Computed values

Compound	Symmetry	Case	Functional	Remark	Formation enthalpy [eV]
Zr2IrPtSi2	Pmn21	neutral zirconium-on-iridium antisite defect, 24-atom host supercell, chemical potentials taken from the elemental phases	DFT (PBEsol)	-	2.2
CaRh2GaGe	I4mm	neutral missing rhodium atom, 25-atom host supercell, chemical potentials taken from the elemental phases	AM05	doubtful: it includes the strain energy of another functional's geometry	2.0
Ir3Cu	C2/m	neutral missing iridium atom (next to 3 Cu and 9 Ir), 36-atom supercell, Ir-rich conditions	PET-OMat-S (machine-learned potential)	-	1.7
ordered W0.5Mo0.5	R3	neutral missing molybdenum atom (12-fold site), 32-atom supercell, Mo-rich conditions	DFT-LDA	doubtful: it includes the strain energy of another functional's geometry	4.2